Calculated properties

Tl2CdAs2Te5 in #160
functional: HSE06 with spin-orbit coupling
HSE06 lowest direct band gap minus fundamental band gap, both including spin–orbit coupling: 0.17 eV
valley splitting energy at the top of the valence band with the HSE06 hybrid functional: 97 meV

2H-tungsten disulfide
functional: HSE06 with spin-orbit coupling
HSE06 lowest direct band gap minus fundamental band gap, both including spin–orbit coupling: 0.53 eV

PbZn2PI3 in #38
functional: HSE06 with spin-orbit coupling
HSE06 lowest direct band gap minus fundamental band gap, both including spin–orbit coupling: 0.74 eV
valley splitting energy at the top of the valence band with the HSE06 hybrid functional: 21 meV